GGA-PBE gives O substituting for N (site 1 of 5) in YSc2In2N5 (space group Imm2) (1 in 15) (remark: doubtful: it includes the strain energy of another functional's geometry) a substitution energy of -2.19 eV.

GGA-PBE predicts that a Gd-on-Sc substitution in B1 scandium mononitride (1 out of 16) has a substitution energy of 1.38 eV.

PET-OMat-S (machine-learned potential) gives Se substituting for P in Na4HgP2 (space group R-3m) (1 in 8) a substitution energy of -1.05 eV.

MACE-MPA-0 (machine-learned potential) gives a Ti-on-Nb substitution in HfTaNbC<sub>3</sub> (space group I4mm, tetragonal) (1 out of 5) a substitution energy of -0.67 eV.

PET-OMat-S (machine-learned potential) gives Nb substituting for W (site 2 of 2) in W3HfS8 (space group P-6m2) (1 in 9) (remark: doubtful: it includes the strain energy of another functional's geometry) a substitution energy of -0.95 eV.

GGA-PBEsol predicts that a Sn-on-Ge substitution in MgCoGeO<sub>4</sub> (space group Imma, orthorhombic) (1 out of 4) has a substitution energy of 0.48 eV.

GGA-PBE predicts that F substituting for O (site 1 of 2) in ScAl3O6 (space group R3) (1 in 24) (remark: doubtful: it includes the strain energy of another functional's geometry) has a substitution energy of 2.54 eV.

GGA-PBEsol gives Pb substituting for Bi in Ba4Bi3 (space group I-43d) (1 in 12) a substitution energy of 1.10 eV.

AM05 gives a Bi-on-Te substitution (next to 2 Ga) in AlGaS<sub>2</sub>Te (space group Imm2, orthorhombic) (1 out of 6) (remark: doubtful: it includes the strain energy of another functional's geometry) a substitution energy of 1.25 eV.

DFT-LDA predicts that P substituting for Ge (site 2 of 3) in Si2CGe (space group P3m1) (1 in 9) (remark: doubtful: it includes the strain energy of another functional's geometry) has a substitution energy of -1.08 eV.

r2SCAN meta-GGA gives a Br-on-Te substitution in Li<sub>2</sub>Cu<sub>2</sub>SeTe (space group P4mm, tetragonal) (1 out of 4) a substitution energy of 0.36 eV.

r2SCAN meta-GGA predicts that Ga substituting for Mg in MgCu3S2Se2 (space group P3m1) (1 in 4) has a substitution energy of 0.51 eV.